Computed values

Task: estimate the r2SCAN shifted to the HSE06 gap result for Sr₆YAl(BO₃)₆ (space group R3̄).
Answer: n_⊥c (λ = 589 nm) 1.72 and RI at 589 nm (along c) 1.73